DFT results

| formula | symmetry | system | theory | remark | result |
|---|---|---|---|---|---|
| orthorhombic ordered Mg0.5Cd0.5S0.75Te0.25 | Cmmm | neutral vacant sulfur site (Va_{S}) (next to 4 Cd and 2 Mg), supercell size: 32 atoms | PBEsol | - | mean outward shift of the defect site's first shell of neighbours -0.162 Å; largest shift of a host atom 0.670 Å |
| monoclinic Ti4TaRu3Cu2 | Cm | neutral antisite tantalum on the titanium sublattice (Ta_{Ti}) (site 4 of 4), supercell size: 30 atoms | r²SCAN | - | mean outward shift of the defect site's first shell of neighbours 0.015 Å; largest shift of a host atom 0.072 Å |
| monoclinic ordered Fe5Ga0.5Al2.5 | C2 | neutral vacant aluminum site (Va_{Al}) (next to 8 Fe and 2 Ga), supercell size: 32 atoms | PBEsol | - | mean outward shift of the defect site's first shell of neighbours -0.049 Å; largest shift of a host atom 0.306 Å |
| tetragonal LaTiSb2 | P4/nmm | neutral vacant titanium site (Va_{Ti}), supercell size: 32 atoms | r²SCAN | - | mean outward shift of the defect site's first shell of neighbours -0.005 Å; largest shift of a host atom 0.113 Å |
| orthorhombic Cd6STe5 | C222 | neutral vacant cadmium site (Va_{Cd}) (next to 4 Te), supercell size: 24 atoms | r²SCAN | - | mean outward shift of the defect site's first shell of neighbours -0.202 Å; largest shift of a host atom 0.277 Å |
| Bi4As2S3 | P-3m1 | neutral As-on-Bi antisite (3-fold site), 36-atom cell | r2SCAN+D3(BJ) | - | mean outward shift of the defect site's first shell of neighbours -0.318 Å; largest shift of a host atom 0.339 Å |
| monoclinic Ca3Ga4Al2 | C2/m | neutral vacant calcium site (Va_{Ca}) (12-fold site), supercell size: 27 atoms | r²SCAN | - | mean outward shift of the defect site's first shell of neighbours 0.059 Å; largest shift of a host atom 0.112 Å |
| NbMnRh6 | P4/mmm | neutral Mn vacancy, 32-atom cell | r²SCAN | - | mean outward shift of the defect site's first shell of neighbours -0.028 Å; largest shift of a host atom 0.037 Å |
| rhombohedral KNa2LaCl6 | R3 | neutral antisite lanthanum on the sodium sublattice (La_{Na}) (site 2 of 2), supercell size: 30 atoms | r²SCAN | - | mean outward shift of the defect site's first shell of neighbours 0.051 Å; largest shift of a host atom 0.196 Å |
| orthorhombic MoAs2 | Cmc21 | neutral vacant molybdenum site (Va_{Mo}), supercell size: 36 atoms | r²SCAN | - | mean outward shift of the defect site's first shell of neighbours -0.040 Å; largest shift of a host atom 0.210 Å |
| BaCdS2 | Pnma | neutral Cd vacancy, 32-atom cell | PBEsol | doubtful: a label or description may not fit the structure that was computed | mean outward shift of the defect site's first shell of neighbours 0.032 Å |
| trigonal ordered In0.125Ga0.375Al0.5Se | P3m1 | neutral antisite gallium on the selenium sublattice (Ga_{Se}) (site 5 of 8), supercell size: 48 atoms | r2SCAN+D3(BJ) | - | mean outward shift of the defect site's first shell of neighbours 0.148 Å; largest shift of a host atom 0.204 Å |